{"compound": "cristobalite-type BPO4", "space_group": "I-4", "system": "temperature: 300", "method": "Boltzmann equation in PET-MAD (on a structure that the potential relaxed and DFT didn't)", "MLIP-BTE mean free path Λ_50 at 50% thermal conductivity accumulation at 300 K [nm]": 43.7}
{"compound": "SnSeS", "space_group": "P-3m1", "system": "temperature: 300", "method": "Boltzmann equation in PET-MAD, on a structure that the potential relaxed and DFT didn't", "MLIP-BTE mean free path Λ_50 at 50% thermal conductivity accumulation at 300 K [nm]": 30.9}
{"compound": "Bi3Ni3Ti2K", "space_group": "Imm2", "system": "temperature: 300", "method": "Boltzmann equation in PET-OMat (on a structure that the potential relaxed and DFT didn't)", "MLIP-BTE mean free path Λ_50 at 50% thermal conductivity accumulation at 300 K [nm]": 20.1}
{"compound": "ullmannite-type IrSbS", "system": "temperature: 300", "method": "Boltzmann equation in PET-OMAD (on a structure that the potential relaxed and DFT didn't)", "MLIP-BTE mean free path Λ_50 at 50% thermal conductivity accumulation at 300 K [nm]": 162.5}
{"compound": "Ta2SrS4", "space_group": "Imm2", "system": "temperature: 300", "method": "Boltzmann equation in PET-MAD (on a structure that the potential relaxed and DFT didn't)", "MLIP-BTE mean free path Λ_50 at 50% thermal conductivity accumulation at 300 K [nm]": 44.4}
{"compound": "rhombohedral Bi2Te3", "space_group": "R-3m", "system": "temperature: 300", "method": "Boltzmann equation in PET-MAD (on a structure that the potential relaxed and DFT didn't)", "MLIP-BTE mean free path Λ_50 at 50% thermal conductivity accumulation at 300 K [nm]": 25.8}
{"compound": "ZnK4O2S", "space_group": "Cmmm", "system": "temperature: 300", "method": "Boltzmann equation in PET-MAD (on a structure that the potential relaxed and DFT didn't)", "MLIP-BTE mean free path Λ_50 at 50% thermal conductivity accumulation at 300 K [nm]": 5.9}
{"compound": "CsKRh2O4", "space_group": "P2/m", "system": "temperature: 300", "method": "Boltzmann equation in PET-MAD (on a structure that the potential relaxed and DFT didn't)", "MLIP-BTE mean free path Λ_50 at 50% thermal conductivity accumulation at 300 K [nm]": 25.9}
{"compound": "Ru3Ti2As2", "space_group": "R3m", "system": "temperature: 300", "method": "Boltzmann equation in PET-MAD (on a structure that the potential relaxed and DFT didn't)", "MLIP-BTE mean free path Λ_50 at 50% thermal conductivity accumulation at 300 K [nm]": 24.4}
{"compound": "Bi2Ca3", "space_group": "P-3m1", "system": "temperature: 300", "method": "Boltzmann equation in PET-OMat (on a structure that the potential relaxed and DFT didn't)", "MLIP-BTE mean free path Λ_50 at 50% thermal conductivity accumulation at 300 K [nm]": 28.5}
{"compound": "LuZnPO", "space_group": "P4/nmm", "system": "temperature: 300", "method": "Boltzmann equation in PET-MAD (on a structure that the potential relaxed and DFT didn't)", "MLIP-BTE mean free path Λ_50 at 50% thermal conductivity accumulation at 300 K [nm]": 16.1}
{"compound": "ZnYAsO", "space_group": "R-3m", "system": "temperature: 300", "method": "Boltzmann equation in PET-MAD (on a structure that the potential relaxed and DFT didn't)", "MLIP-BTE mean free path Λ_50 at 50% thermal conductivity accumulation at 300 K [nm]": 45.0}
{"compound": "MgNaP", "space_group": "P4/nmm", "system": "temperature: 300", "method": "Boltzmann equation in PET-OMAD (on a structure that the potential relaxed and DFT didn't)", "MLIP-BTE mean free path Λ_50 at 50% thermal conductivity accumulation at 300 K [nm]": 3.9}
{"compound": "LiCu2VS4", "space_group": "P-42m", "system": "temperature: 300", "method": "Boltzmann equation in PET-MAD, on a structure that the potential relaxed and DFT didn't", "MLIP-BTE mean free path Λ_50 at 50% thermal conductivity accumulation at 300 K [nm]": 52.8}
{"compound": "delafossite CuRhO2", "space_group": "R-3m", "system": "temperature: 300", "method": "Boltzmann equation in PET-MAD (on a structure that the potential relaxed and DFT didn't)", "MLIP-BTE mean free path Λ_50 at 50% thermal conductivity accumulation at 300 K [nm]": 54.2}
{"compound": "ZrHgAs2O8", "space_group": "I-4", "system": "temperature: 300", "method": "Boltzmann equation in PET-OMat (on a structure that the potential relaxed and DFT didn't)", "MLIP-BTE mean free path Λ_50 at 50% thermal conductivity accumulation at 300 K [nm]": 8.5}